First-principles data

| Compound | Space group | System | Functional | Film thickness t from the outermost nuclear positions [Å] |
|---|---|---|---|---|
| KGaF4(100) surface | I-4m2 | 11.2 Å thick | DFT (PBEsol) | 10.03 |